Task: estimate the DD-RSH-CAM result for NaMgCl3 (space group Pnma).
Answer: calculated excess of the smallest direct bandgap over the fundamental bandgap at the DD-RSH-CAM level 0.00 eV